Computed values

gaseous TaCl3(OMe)⁻, singlet, anion of: trichloro(methoxo)tantalum; B2GP-PLYP-D3(BJ)//ωB97X-D3(BJ); S–T gap E_triplet − E_singlet (without ZPVE) 0.22 eV
second transition state in the aqueous cleavage of the Hf-O bond of Hf(OH)3-OY(OH)2(H2O) (a cluster model of doped or mixed HfO2) by HF2⁻, 3 further explicit waters, etchant at 1 mol/L, a path on which the metal first binds the new group; at this point: H transfer; B3LYP-D4/C-PCM; distance between the central Hf and the leaving O 2.241 Å; absolute value of the imaginary frequency 942 cm-1
2H-WS2 (P6_3/mmc), carbon-on-sulfur substitution, Δμi = 0 for all elements, relative to the elemental phases; hybrid DFT (HSE06) (remark: not checked against measurements); E_form (EF at midgap) 3.67 eV; most stable charge state with the Fermi level at midgap -1 e; formation energy at the VBM for charge state 0 3.85 eV; formation energy at the VBM for charge state -1 4.46 eV
the aqueous equilibrium [Ti(OH)4(H2O)2] + C4H6O4 ⇌ [Ti(C4H5O4)(OH)3(H2O)] + 2 H2O, ligand, in any protonation state: succinate; ωB97M-V/C-PCM//B3LYP-D4 with no outer waters (remark: not checked against measurements, and ωB97M-V/SMD's mean absolute error on binding constants is 8.1 log units); decimal logarithm of the equilibrium constant K at 25 °C 6.0
deprotonation of NH3OH⁺ to NH2OH and H⁺ in aqueous solution, ligand, in any protonation state: hydroxylamine; ωB97M-V/SMD//B3LYP-D4 with 12 explicit outer waters (remark: the method's mean absolute error on like measurements is 1.1 log units); pKa (25 °C) 5.8; ΔrG° at 25 °C 33.3 kJ mol⁻¹
zinc-blende AlAs (F-43m), B on Al's site, neutral, 1e20 defects/cm³; r2SCAN + T-matrix and Boltzmann transport (remark: this method missed its lab check); κ_lat at room temperature with the defects modeled as pure mass disorder 90.1 W/(m K); κ_lat at room temperature with the defect modeled as a pure force-constant perturbation 59.5 W/(m K)
gas-phase dissociation Si(OH)(OEt)2⁻ → Si(OEt)2 + OH⁻; ωB97M-V//ωB97X-D3(BJ) (remark: not checked against measurements); fragmentation energy at 0 K 3.05 eV
monoclinic HfO2, titanium-on-hafnium substitution, charge 0, atom: O with 1 Ti at 1.89 Å and 2 Hf at 2.11 to 2.18 Å, 1.9 Å from the defect; DFT (r2SCAN); QTAIM atomic charge of O in the ground state -1.22 e; defect-induced change in the Bader charge on oxygen 0.07 e